Simulation summary

formula; space group; case; method; remark; result
2H-WSe2; P63/mmc; +4.5% biaxial strain in the (0001) plane; PET-OMAD-S+D3(BJ) (machine-learned potential); -; "energy difference ΔE with respect to the unstrained lattice 56.22 meV atom⁻¹; average in-plane normal stress (+ tensile, − compressive) 9.871 GPa"
Al3Sc4N7; #71; -2.4% biaxial strain in the (001) plane; PBEsol; -; "energy difference ΔE with respect to the unstrained lattice 20.00 meV atom⁻¹; average in-plane normal stress (+ tensile, − compressive) -13.64 GPa"
Cd6S3Se2Te; #8; -1.5% uniaxial strain along [001], other dimensions held; PBEsol; -; "energy difference ΔE with respect to the unstrained lattice 1.763 meV atom⁻¹; σ_uniaxial (tensile > 0) -1.105 GPa"
Zn3PSb; #25; +1.2% biaxial strain in the (001) plane; PBEsol; doubtful; energy difference ΔE with respect to the unstrained lattice 1.636 meV atom⁻¹
ordered Ga0.5Al0.5; #8; +6.75% shear strain between [001] and [010]; PET-MAD-S 1.6 (machine-learned potential); -; "energy difference ΔE with respect to the unstrained lattice 3.407 meV atom⁻¹; shearing stress (τ) 0.959 GPa"
lithium hexafluorostannate; #162; -0.5% uniaxial strain along [11-20]; SevenNet-0 (machine-learned potential); -; "energy difference ΔE with respect to the unstrained lattice 0.066 meV atom⁻¹; σ_uniaxial (tensile > 0) -0.377 GPa"
lithium manganese(III) oxide; #70; -2.25% biaxial strain in the (001) plane; SevenNet-0 (machine-learned potential); -; "energy difference ΔE with respect to the unstrained lattice 6.670 meV atom⁻¹; average in-plane normal stress (+ tensile, − compressive) -5.242 GPa"
Co3Pd5Ni2; P3m1; +1.5% uniaxial strain along [11-20]; SevenNet-l3i5 (machine-learned potential); -; "energy difference ΔE with respect to the unstrained lattice 1.398 meV atom⁻¹; σ_uniaxial (tensile > 0) 2.131 GPa"
VMnBa2O6; #25; -3% biaxial strain in the (001) plane; PBEsol; doubtful; energy difference ΔE with respect to the unstrained lattice 20.45 meV atom⁻¹
ordered Ge0.4Si0.6; #160; +2.4% biaxial strain in the (0001) plane; GFN1-xTB (tight binding); -; "energy difference ΔE with respect to the unstrained lattice 12.75 meV atom⁻¹; average in-plane normal stress (+ tensile, − compressive) 3.512 GPa"
scandium aluminate; #155; +2% biaxial strain in the (0001) plane, other dimensions held; PET-OMAD-S+D3(BJ) (machine-learned potential); -; "energy difference ΔE with respect to the unstrained lattice 12.74 meV atom⁻¹; average in-plane normal stress (+ tensile, − compressive) 9.987 GPa"
Ti3C2F; #115; +1.12% shear strain between [100] and [001]; PET-OMat-S (machine-learned potential); -; "energy difference ΔE with respect to the unstrained lattice 0.088 meV atom⁻¹; shearing stress (τ) 0.290 GPa"